Computed values

LiRh (P-6m2), (11-20) surface, 7.9 Å film by PBE (remark: doubtful) → near-Fermi-level density of states (DOS, window half-width ≈ 0.2 eV) 0.908 states/eV per atom